## baddeleyite-type HfO<sub>2</sub>, S–Sc complex (SO–ScHf)
r²SCAN results
remark: a level of S_O–Sc_Hf may be missing
complex binding energy ((S<sub>O</sub>-Sc<sub>Hf</sub>)<sup>3+</sup> from S<sub>O</sub><sup>4+</sup> + Sc<sub>Hf</sub><sup>-</sup>, energy released on pairing): 1.44 eV
complex binding energy ((S<sub>O</sub>-Sc<sub>Hf</sub>)<sup>+</sup> from S<sub>O</sub><sup>2+</sup> + Sc<sub>Hf</sub><sup>-</sup>, energy released on pairing): 0.97 eV
complex binding energy ((S<sub>O</sub>-Sc<sub>Hf</sub>)<sup>-</sup> from S<sub>O</sub><sup>0</sup> + Sc<sub>Hf</sub><sup>-</sup>, energy released on pairing): 0.31 eV